crystal; case; theory; remark; result
As-substituted CdTe (F-43m, 1.56% As occupancy on the Te site, 2.3×10²⁰ cm⁻³); non-SOC calculation, ordered array of charge-neutral dopants, undoped r2SCAN+rVV10 cell parameters; TASK on r²SCAN geometries; not checked against measurements; number of delocalised holes introduced per dopant 1
alpha-gallium(III) nitride; Mn substituting for Ga complexed with a vacancy on the N sublattice, charge +2, spin 3/2, about Cs symmetry, nucleus: Mn with 3 N at 1.90 to 1.91 Å, part of the defect and with the most spin; HSE06; "transition-metal guests' couplings missed their lab check; may be spin-contaminated; the orbital term is left out, and may be large"; "isotropic hyperfine constant a of ⁵⁵Mn -15.3 MHz; dipolar part T of the ⁵⁵Mn hyperfine interaction (A∥ = a_iso + 2T) -20.1 MHz"
As substituting for Si at the Σ9 (221)[1-10] symmetric tilt grain boundary in diamond-cubic Si; substituting for Si 0.3 Å from the boundary plane, charge state 0, 1 solute per 1.33 nm²; r²SCAN; "not checked against measurements; a carrier is delocalized, so it depends on the cell's size"; ΔE_seg (bulk Si substitutional reference, negative = exothermic segregation) -0.11 eV
Ge-substituted Hf0.75Zr0.25O2 (monoclinic, P21/c) with a Ge cation fraction of 3.12%; unstressed, disorder represented by a single Hf23Zr8GeO64 quasirandom cell; HSE06; -; "mean static k value at fixed strain 17.8; minimum principal static dielectric constant (clamped, constant strain) 15.2; middle principal static relative permittivity at fixed strain 18.1; highest principal component of the static clamped-strain permittivity 20.1"
zincite (zinc(II) oxide); Ag substituting for Zn complexed with Li in an interstitial position, charge 0, atom: Ag with 4 O at 2.16 to 2.50 Å, 1 Li at 2.51 Å and 1 Zn at 2.79 Å, part of the defect; HSE06 ΔSCF on r²SCAN geometries; such values missed their lab check, which had only other elements; Ag 3d BE shift referenced to the silver-on-zinc defect with charge -1 1.13 eV
amorphous In-Ga oxide (In:Ga = 1:2); "O atom (bonded to 1 In and 2 Ga; 3.49 Å from the defect) at interstitial H (charge -1; as H on metal; nearest metals In at 1.8 Å, In at 2.0 Å, Ga at 2.7 Å, Ga at 2.9 Å and Ga at 3.0 Å)"; HSE06 on r²SCAN geometries; "such values missed their lab check; a learned potential made the glass; usually not the lowest form at this charge"; ¹⁷O quadrupolar coupling constant C_Q -4.76 MHz
wurtzite aluminium nitride; C substituting for N complexed with Zr substituting for Al, charge +1, spin 1/2, about C3v symmetry, nucleus: Al with 4 N at 1.88 to 1.96 Å, 7.04 Å from the atom with the most spin; DD-PBE0 on HSE06 geometries; -; "²⁷Al quadrupolar coupling constant 5.46 MHz; ∫(ρ↑ − ρ↓) dV over the atom's Voronoi cell 0.001 electrons"
W on Cu sites at the (211) twin boundary in θ-CuAl2; replacing Cu at the most open boundary site, coverage of one solute atom per 0.74 nm²; r²SCAN; not checked against measurements; segregation energy relative to a substitutional site in bulk CuAl2 (negative = favorable segregation) -0.73 eV